Simulation summary

(111) face of bare platinum, ordered monolayer of the sulfonic acid C6H6O3S (R-SO3H → RSO3* + ½ H2, R = phenyl), packing density 4.28 molecules/nm², 2 per supercell
functional: optB88-vdW on rev-vdW-DF2 geometries
remark: this kind of calculation missed its lab check; such changes were mostly too negative; noisy by about 0.05 eV; includes a rearrangement of the surface
Φ_coated − Φ_uncoated: -2.80 eV

bare C54-TiSi2(001), O atom (bonded to S, and to Si and Ti of the surface) of intact adsorbed SO2, coverage 0.64 per nm²
functional: RPBE ΔSCF on r2SCAN+rVV10 geometries
remark: its lab check passed, but had no case like this; the thin slab distorts; the surface is metastable, as it has a lower form; at best metastable, as a reacted form is lower
BE(O 1s) relative to the Fermi edge with single-line experimental calibration: 531.92 eV

non-crystalline In–Ga–Zn oxide with [In]:[Ga]:[Zn] = 1:4:1, O atom (bonded to 3 Ga; 3.18 Å from the defect) at interstitial H (charge -1; as a hydroxyl; nearest metals Ga at 2.5 Å, Ga at 2.6 Å, In at 2.8 Å, Ga at 2.8 Å and Ga at 3.6 Å)
functional: DFT (r2SCAN)
remark: not checked against measurements; a learned potential made the glass; metals trap two of the electrons, and in HSE06 such forms are almost never as stable as charge +1; without the cell's charged background, about 0.2 eV higher per unit of positive charge; with the core hole its sign may differ
initial-state ΔBE(O 1s) vs. the O mean in the defect-free film: -0.24 eV
initial-state O 1s core-level binding energy shift relative to the same atom in the defect-free structure: -0.07 eV

pristine (001) facet of monoclinic-phase HfO2, ordered monolayer of the carboxylic acid C13H10O2 (R-COOH → RCOO* + H*, R = biphenyl-4-yl, H* on a surface anion), packing density 2.53 molecules/nm², 2 per supercell
functional: r2SCAN+rVV10 on rev-vdW-DF2 geometries
remark: not checked against measurements; the surface may rebuild to a lower form; includes a rearrangement of the surface
monolayer formation energy per molecule from the uncoated substrate and the vapor (negative values favorable): -3.50 eV

zinc blende gallium(III) phosphide (F-43m), native P interstitial (P_i), total spin moment of 1 μB in the 0 charge state and 0 μB in the -1 charge state
functional: DFT (r2SCAN)
remark: such energies were too low in their lab check
vertical emission energy for radiative capture of an electron by the defect in charge state 0: 0.58 eV
vertical optical ionization energy, electron to the conduction band, initial charge state -1: 1.11 eV
vertical emission energy for radiative capture of a hole by the defect in charge state -1: 0.73 eV
Franck-Condon photoionization energy for hole release from charge 0: 1.27 eV

niobium(IV) carbide (NbC) (Fm-3m), vacancy-mediated Si diffusion, substitutional on the C site, paired with V_C
functional: RPBE on r2SCAN geometries
remark: not checked against measurements; the ideal crystal is unstable in this method; activation energies built on it missed their lab check
migration energy for three-dimensional diffusion: 2.26 eV
highest saddle-point energy for solute jumps, relative to the most stable solute–vacancy pair: 2.26 eV

the reaction (CH3)3CNH2* → (CH3)3CNH* + H* on Mo(110) precovered with 1.1 PhMe per nm², 1.75 nm² cell
functional: RPBE//rev-vdW-DF2
E_TS − E_IS, with the adsorbed reactant as initial state: 0.88 eV

stibnite Sb2S3 (Pnma), Sn on S's site, on the 4c site with 3 Sb neighbours at a mean 2.75 Å
functional: DD-RSH-CAM
minimum Sn–S interatomic distance in charge state 0: 2.59 Å
off-center displacement of Sn (charge state 0): 0.74 Å
minimum Sn–Sb interatomic distance in charge state -2: 2.84 Å
off-center displacement of Sn (charge state -2): 0.27 Å

the aqueous cleavage of the Si-O bond of Si(CH2NH2)(OH)2-OSiH3 (a cluster model of a low-k film or a silane's monolayer) by HF with H3O⁺, 3 further explicit waters, etchant at 1 mol/L, its parts already together, associative path
functional: r2SCAN-D4/SMD//B3LYP-D4
remark: this method missed its lab check
Gibbs energy change ΔG for forming the prereaction complex from the separated reactants at 25 °C: -51.2 kJ mol⁻¹
relative Gibbs energy of TS1 (Si-F formation, 25 °C, separated reactants taken as zero): -29.5 kJ mol⁻¹
Gibbs free energy of the first intermediate (adduct) relative to the separated reactants at 25 °C: -46.2 kJ mol⁻¹
G_rel of intermediate 2 (adduct, 25 °C, reference: reactants at infinite separation): -36.2 kJ mol⁻¹
ΔG‡ for Si-O bond cleavage via TS3 measured from the separated reactants at 25 °C: -34.4 kJ mol⁻¹
Gibbs energy ΔG of the post-reactive complex relative to the reactants at infinite separation (25 °C): -60.3 kJ mol⁻¹

diffusion of the interstitial N in bulk tetragonal WSi2
functional: DFT (r2SCAN)
remark: this method missed its lab check
migration energy (E_m): 0.89 eV

aqueous reaction H3PO4 + In(OH)2(OInCl2(H2O))(H2O) → P(O)(OH)2(OInCl2(H2O)) + In(OH)3(H2O), 1 M undissociated species in pure water, implicit solvent only
functional: LC-ωPBE-D3(BJ)/SMD//B3LYP-D4
remark: checked against only a few measurements
free-energy change ΔG from reactants to products at 25 °C: 3.1 kJ mol⁻¹

splitting of H2* into 2 H* on Al-terminated RuAl(100) with Al precoverage of 14.9 per nm², slab area 1.07 × 10⁻¹⁴ cm² per cell
functional: rev-vdW-DF2
remark: not checked against measurements; the layer is metastable
reaction energy with each species adsorbed separately: -0.25 eV

YF3(s) (Pnma), etch reaction YF3(s) + 2 PMe3(g) → YF3(PMe3)2(g)
functional: HSE06-D3(BJ)//r2SCAN+rVV10
remark: only r2SCAN+rVV10 has a lab check's verdict
overall reaction energy per atom removed: 2.38 eV

a-CaMgSi2O6, one H2 molecule
functional: transition-state theory on rev-vdW-DF2 on r2SCAN+rVV10 geometries
remark: not checked against measurements; a learned potential made the glass; uncertain by an order of magnitude or more; a real film may be far more permeable; in some cells a lower path may be missing, or one of the path's saddles is unconfirmed, so the barrier may be too low
common logarithm of the infinite-dilution permeability in mol m⁻¹ s⁻¹ Pa⁻¹ at T = 25 °C (median of 5 supercells): -33.7
common logarithm of the infinite-dilution permeability in mol m⁻¹ s⁻¹ Pa⁻¹ at T = 200 °C (median of 5 supercells): -26.3
common logarithm of the infinite-dilution permeability in mol m⁻¹ s⁻¹ Pa⁻¹ at T = 400 °C (median of 5 supercells): -22.6
common logarithm of the infinite-dilution permeability in mol m⁻¹ s⁻¹ Pa⁻¹ at T = 900 °C (median of 5 supercells): -18.8

the aqueous conversion of [Fe(H3SiO4)2(H2O)4] (octahedral, quintet, ligand bound by 2 O, protonated at O ×6) to [Fe(H3SiO4)2(H2O)2] (tetrahedral, quintet, ligand bound by 2 O, protonated at O ×6), balanced by liquid water; ligand, in any protonation state: silicate
functional: PBE0-D3(BJ)/SMD//B3LYP-D4 with no outer waters
remark: not checked against measurements
ΔG⦵ at 25 °C: -13.2 kJ mol⁻¹

4H-carborundum, P–Cl defect pair (P_Si–Cl_C), 4H polytype, charge +2, Cs symmetry, atom: the defect's P, with 3 C and 2 Si as neighbours
functional: DFT (r2SCAN)
single-atom spring constant k_max along the stiffest direction with all other atoms clamped: 32.8 eV/Å²
on-site IFC (intermediate axis, other atoms fixed): 32.5 eV/Å²
on-site force constant along the softest direction (all other atoms fixed): 15.1 eV/Å²